Calculated properties

[r²SCAN] S at the Mo(110)/TaN(0001) coincidence interface with N-terminated WC-type TaN, A = 1.05 nm² per solute, coincidence lattice of 15:14 surface meshes, azimuthal rotation 0.4°, TaN strained by 1.4% and -0.7% (remark: this method missed its lab check; an idealized interface, with no sites tried inside the TaN; the fracture surfaces are metastable; the host has moments that may be an artifact): Δ(2γ_int) per solute atom in the Rice-Wang model, solute on the TaN fracture surface (negative = embrittling) = -1.89 eV, ΔW_sep (solute on the TaN fracture surface) = -0.29 J m⁻²
[RPBE] S at the coincidence interface of Cu(111) with W(110), one solute atom per 1.11 nm², matched at 10:8 surface cells, rotated by 5.3°, W strained by -0.3% and -2.3% (remark: the same calculation in r2SCAN missed its lab check; an idealized interface, with no sites tried inside the W; the conductor would break within itself first): effect of solute on work of separation, per solute atom, Rice-Wang (positive = cohesion-enhancing, negative = embrittling), Cu-side fracture surface carrying the solute = -1.38 eV
[r²SCAN] substitutional Sn on the Cu sublattice at the Σ5 (310)/[001] STGB in θ-CuAl2, one solute per 0.91 nm² of boundary area (remark: not checked against measurements): ΔW_sep per solute atom (Rice-Wang), solute at the most stable site of either fracture surface, negative for embrittlement = -2.28 eV, change in work of separation per area, solute in the most favourable surface site on either side of the fracture = -0.40 J m⁻², energy to transfer the solute from a substitutional site in bulk CuAl2 to its most stable site on either fracture surface = -2.63 eV
[rev-vdW-DF2] interstitial F at the coincidence interface of C54 TiSi2(001) with two sheets of graphene, one solute atom per 0.59 nm², matched at 1:4 surface cells, rotated by 0.1°, graphene strained by -2.8% and -3.4%, with a the shortest axis and c the longest (remark: the same calculation in r2SCAN missed its lab check; an idealized interface, with no sites tried inside the graphene; the fracture surfaces are metastable): Δ(2γ_int) per solute atom in the Rice-Wang model, solute on the TiSi2 fracture surface (negative = embrittling) = -1.03 eV
[r²SCAN] interfacial Y in the Cu(111)/N-TiN(111) coincidence interface (N-terminated TiN), A = 0.66 nm² per solute, coincidence lattice of 4:3 surface meshes, azimuthal rotation 30°, TiN strained by -2.4% and -2.4% (remark: this method missed its lab check; an idealized interface, with no sites tried inside the TiN; may depend strongly on the coverage; the two sides sheared, so it depends on the coverage): Δ(2γ_int) per solute atom in the Rice-Wang model, solute on the TiN fracture surface (negative = embrittling) = -3.26 eV, ΔW_sep (solute on the TiN fracture surface) = -0.79 J m⁻²
[RPBE] solute F atom at the [1-10] symmetric tilt CSL boundary Σ27(115) in fcc Cu, one solute per 1.00 nm² of boundary area (remark: only its sign in r2SCAN was checked against measurements): ΔW_sep per solute atom (Rice-Wang), solute at the most stable site of either fracture surface, negative for embrittlement = -2.35 eV
[RPBE] Zn at the Σ7 (0001) twist grain boundary in hcp Ru, one solute atom per 1.33 nm² (remark: only its sign in r2SCAN was checked against measurements): ΔW_sep per solute atom (Rice-Wang), solute at the most stable site of either fracture surface, negative for embrittlement = -0.70 eV
[RPBE] Bi at the Σ17 (530)[001] symmetric tilt boundary in bcc Mo, one solute per 0.87 nm² of boundary area (remark: only its sign in r2SCAN was checked against measurements): ΔW_sep per solute atom (Rice-Wang), solute at the most stable site of either fracture surface, negative for embrittlement = -3.21 eV
[GGA-PBEsol] tungsten substituted for silicon at the (101) twin boundary in MnP-structured NiSi, one solute per 1.01 nm² of boundary area (remark: not checked against measurements; the fracture surfaces are metastable; may depend strongly on the coverage): ΔW_sep per solute atom (Rice-Wang), as-cleaved solute site, negative for embrittlement = 0.33 eV
[RPBE] O segregated at the Σ5 (210)[001] symmetric tilt grain boundary in fcc Al, one solute per 0.89 nm² of boundary area (remark: only its sign in r2SCAN was checked against measurements): ΔW_sep per solute atom (Rice-Wang), solute at the most stable site of either fracture surface, negative for embrittlement = -0.41 eV
[GGA-PBEsol] Si on the Ti sublattice at the Σ5 symmetric tilt grain boundary with (310) boundary plane and [001] tilt axis in rock-salt TiN, one solute per 0.57 nm² of boundary area (remark: not checked against measurements): ΔW_sep per solute atom (Rice-Wang), as-cleaved solute site, negative for embrittlement = 0.85 eV
[r²SCAN] Cu-for-Mo substitution at the (114)[1-10] symmetric tilt grain boundary in MoSi2 with the C11b structure, one solute per 0.81 nm² of boundary area (remark: not checked against measurements; the host has moments that may be an artifact; the fracture surfaces are metastable): ΔW_sep per solute atom (Rice-Wang), solute at the most stable site of either fracture surface, negative for embrittlement = -1.59 eV, change in work of separation per area, solute in the most favourable surface site on either side of the fracture = -0.31 J m⁻², energy to transfer the solute from a substitutional site in bulk MoSi2 to its most stable site on either fracture surface = -3.47 eV
[GGA-PBEsol] Ca at the Cu(111)/bcc Ta(110) coincidence interface, one impurity atom per 0.78 nm², near-coincidence match of 14:10 surface cells, in-plane rotation 10.2°, misfit accommodated by straining the tantalum 3.1% and -2.7% (remark: the same calculation in r2SCAN missed its lab check; an idealized interface, with no sites tried inside the Ta; the conductor would break within itself first): effect of solute on work of separation, per solute atom, Rice-Wang (positive = cohesion-enhancing, negative = embrittling), Cu-side fracture surface carrying the solute = -1.91 eV
[GGA-PBEsol] interfacial Mg in the Ir(111)/N-TiN(111) coincidence interface (N-terminated TiN), A = 1.02 nm² per solute, coincidence lattice of 16:13 surface meshes, azimuthal rotation 13.9°, TiN strained by 0.8% and 0.8% (remark: the same calculation in r2SCAN missed its lab check; an idealized interface, with no sites tried inside the TiN): Δ(2γ_int) per solute atom in the Rice-Wang model, solute on the TiN fracture surface (negative = embrittling) = -0.17 eV
[r²SCAN] S at the coincidence interface of Ir(111) with N-terminated WC-type TaN(0001), one solute atom per 1.02 nm², matched at 16:13 surface cells, rotated by 13.9°, TaN strained by 2.7% and 2.7% (remark: this method missed its lab check; an idealized interface, with no sites tried inside the TaN; the fracture surfaces are metastable; the host has moments that may be an artifact): effect of solute on work of separation, per solute atom, Rice-Wang (positive = cohesion-enhancing, negative = embrittling), Ir-side fracture surface carrying the solute = -2.48 eV, work of separation with solute minus that without, per area (solute on the Ir side of the fracture) = -0.39 J m⁻²
[r²SCAN] Mg substituting for Si at the coincidence interface of tetragonal WSi2(110) with Ti-terminated TiN(111), A = 0.71 nm² per solute, coincidence lattice of 4:9 surface meshes, azimuthal rotation 0.2°, TiN strained by 1.2% and 0.4% (remark: this method missed its lab check; an idealized interface, with no sites tried inside the TiN; the conductor would break within itself first): Δ(2γ_int) per solute atom in the Rice-Wang model, solute on the TiN fracture surface (negative = embrittling) = -0.19 eV, ΔW_sep (solute on the TiN fracture surface) = -0.04 J m⁻²
[r²SCAN] interstitial B at the NiAl(110)/N-terminated wurtzite AlN(000-1) coincidence interface, A = 0.93 nm² per solute, coincidence lattice of 8:11 surface meshes, azimuthal rotation 12.4°, AlN strained by 3.7% and -2.7% (remark: this method missed its lab check; an idealized interface, with no sites tried inside the AlN; the fracture surfaces are metastable; the conductor would break within itself first; includes a transfer of charge that parted faces wouldn't have): Δ(2γ_int) per solute atom in the Rice-Wang model, solute on the AlN fracture surface (negative = embrittling) = -4.02 eV, ΔW_sep (solute on the AlN fracture surface) = -0.69 J m⁻²